Y2AuIn (space group Amm2) was studied in r2SCAN meta-GGA, where its formation energy per atom equals -0.75 eV per atom.

Within r2SCAN meta-GGA, YPd2Sb2 (space group P4/nmm, tetragonal) is found to have a formation energy per atom of -0.77 eV per atom.

Within r2SCAN meta-GGA, Ba3(UO2)2(As2O7)(AsO4)2 (space group C2/c, monoclinic) is found to have a formation energy per atom of -2.45 eV per atom.

Within r2SCAN meta-GGA, ScRh6Sb4 (space group P-6m2, hexagonal) is found to have a formation energy per atom of -0.56 eV per atom.